B in place of one Si atom in the top plane of the Mo/Si-terminated tetragonal MoSi2(110) surface, optimized geometry has B off its nominal site by rev-vdW-DF2 (remark: this method missed its lab check on pure metals) → substitution energy (B taken from gaseous BH3 minus 3/2 H2, Si returned to solid Si) 0.18 eV, segregation energy (from the like site 4.5 Å deep, negative if this site is favored) -0.40 eV
aqueous cleavage of the Si-O bond of Si-OH at a corner of the cube Si8O12, whose other corners bear H (a cluster model of SiO2) by HF with H3O⁺, reactants plus 3 explicit H2O, preformed etchant complex conc. 1 M, associative mechanism by PBE0-D3(BJ)/SMD//B3LYP-D4 (remark: this method missed its lab check) → Gibbs energy of the reactant complex relative to the separated reactants (25 °C) 23.4 kJ/mol, Gibbs energy of the first transition state relative to the separated reactants (Si-F forms and 2 H transfers, 25 °C) 74.5 kJ/mol, Gibbs energy of the first intermediate relative to the separated reactants (adduct, 25 °C) 53.2 kJ/mol, Gibbs energy of the second intermediate relative to the separated reactants (adduct, 25 °C) 38.9 kJ/mol, Gibbs energy of the third transition state relative to the separated reactants (Si-O breaks, 25 °C) 65.5 kJ/mol, Gibbs energy of the product complex relative to the separated reactants (25 °C) 14.0 kJ/mol
gas-phase reaction SiCl3OCH3 → SiCl3OCH2 + H by a collision-limit estimate on ωB97M-V//PBE0-D3(BJ) with Lindemann falloff (remark: not checked against measurements) → log10 of an upper bound on the rate constant in s⁻¹ (300 °C, in 100 Pa of N2) -20.1
Ni dopant at the coincident-lattice interphase boundary between Cu(111) and body-centred cubic Ta(110), one solute per 0.78 nm² of interface, lattice-matched at 14:10 surface cells with a 10.2° twist, mismatch strain of 3.1% and -2.7% taken up by Ta by r²SCAN (remark: this method missed its lab check; an idealized interface, with no sites tried inside the Ta; the conductor would break within itself first) → Rice-Wang change in the work of separation per solute atom (negative if embrittling) (solute on the Ta fracture surface) 0.05 eV, change in the work of separation per area (solute on the Ta fracture surface) 0.01 J/m²
unsupported 8-cation-layer (101) slab cleaved from ferroelectric o-ZrO2 (Pca21), polar axis along c, 2 H2O adsorbed on each surface and 1 H⁺ transferred from the positive to the negative surface per 37 Å² cell by r2SCAN+rVV10 (remark: not checked against measurements; sensitive to the arrangement of H; the k-mesh can miss a band edge) → ionisation energy (polarization's positive face) 6.65 eV, ionisation energy (polarization's negative face) 5.63 eV, electron affinity (polarization's positive face) 2.30 eV, electron affinity (polarization's negative face) 1.29 eV, calculated band gap (counting any surface states) 4.35 eV
bare, unpassivated amorphous InGaZnO4, surface Ga atom (bonded to 3 O, and to O of the adsorbate; 2.0 Å below the adsorbate-free surface's top heavy atom) beside reacted MoO2Cl2 (split into ClMoO2 (on Ga and O) and Cl (on Zn)), θ = 0.86 nm⁻² by r2SCAN ΔSCF on r2SCAN+rVV10 geometries (remark: its lab check passed, but had no case like this; one small patch, and a learned potential made the glass; its calibration, in a metal, may not carry over; other products may be lower) → core-level Ga 2p3/2 binding energy (from the vacuum level of the adsorbate-free surface, calibrated to one measured line) 1123.65 eV
H-covered Si(001)-2×1, strained by +1.5% in its plane, reaction H* + H* → H2(g) (recombinative desorption) with one atom from each of two neighbouring top atoms that aren't dimerised (SiH-H and SiH-H), 2.44 nm² cell by r2SCAN+rVV10 → zero-point correction to the activation barrier -0.16 eV, zero-point correction to the reaction energy (to the separated products) -0.14 eV
methylated a-SiO2 (SiOCH model) with 2.8 Si-CH3 and 1.4 OH per nm², reaction C3H9Si* + H2O → C3H10OSi + H* at a full inhibitor layer of (dimethylamino)trimethylsilane (bound by SiMe3(NMe2) + H* → SiC3H9* + C2H7N; 0.7 per nm²), A = 1.45 nm², P = 10 Pa by transition-state theory on ωB97M-V//r2SCAN+rVV10 (remark: r2SCAN+rVV10 missed its lab check on layers' densities and losses; one patch of a glass that a learned potential made; the slab may have a lower form) → Arrhenius activation energy of the reaction from the adsorbed state (250 °C) 1.43 eV, log10 of the rate constant of the reaction from the adsorbed state in s⁻¹ (250 °C) -4.0, log10 of the reverse rate constant in s⁻¹ (250 °C) -3.2, Arrhenius activation energy of desorption of the gaseous product (250 °C) 0.81 eV, log10 of the rate constant of desorption of the gaseous product in s⁻¹ (250 °C) 9.8, log10 of the reaction probability per collision (250 °C) -16.5
As dangling bond (backed by three Ga) with added H near the interface of HfO2 on GaAs(110), 0.9 Å beneath interface 1 in GaAs, upper (110) GaAs–HfO2 interface by HSE06 (remark: one site in one model; a lower structure may be missing; not checked against measurements) → binding energy (positive if bound) relative to interstitial H 6.4 Å into the GaAs (Fermi level at the VBM of GaAs) 0.95 eV, binding energy (positive if bound) relative to interstitial H 6.4 Å into the GaAs (Fermi level at mid-gap of GaAs) 0.95 eV, binding energy (positive if bound) relative to interstitial H 6.4 Å into the GaAs (Fermi level at the CBM of GaAs) -0.06 eV
the gas-phase reaction SeH(OEt) → SeH(OH) + C2H4 by ωB97M(2)//PBE0-D3(BJ) (remark: not checked against measurements) → activation enthalpy at 298 K (one step) 247.8 kJ/mol
acetylacetonate release SiCl2OC(CH3)(CHC(CH3)(O))* → acac* + SiCl2* on mixed Co/Si-terminated CoSi(100), acac: acetylacetonate by harmonic transition-state theory on RPBE//rev-vdW-DF2 → log10 of the forward rate constant in s⁻¹ (200 °C) 5.8, log10 of the forward rate constant in s⁻¹ (300 °C) 7.1, log10 of the forward rate constant in s⁻¹ (400 °C) 8.0, log10 of the backward rate constant in s⁻¹ (300 °C, per site at unit coverages) 12.3
amorphous Ta3N5 with one added Cu atom, midgap Fermi level by PBEsol on r2SCAN geometries (remark: not checked against measurements; a learned potential made the glass) → most stable charge state 1 e